Calculated properties

Within DFT-r2SCAN, MoRu5Ga4 (P4/mmm) is found to have a R at λ = 450 nm of 48 %, a R at λ = 550 nm of 51 %, a R at λ = 633 nm of 50 % and a R at λ = 650 nm of 49 %.